K2 O3 Zr1 (Pnma); DFT (r2SCAN); energy of a vacancy of O in a face: 5.49 eV
O8 Sn1 Ti3 (P2); DFT (r2SCAN); energy of a vacancy of O in a face: 1.12 eV